O-bound Ru(CO)<sub>3</sub>(TMM·H) complex from the reaction of Ru(TMM)(CO)<sub>3</sub> (TMM = trimethylenemethane) with surface O-H on amorphous SiO<sub>2</sub> having 4.1 OH per nm², H2 adsorbed, surface cell area 1.45 nm² | r²SCAN+rVV10 (remark: not checked against measurements; one patch of a glass that a learned potential made; the slab has a lower form) | molecular adsorption energy (negative if bound): -0.09 eV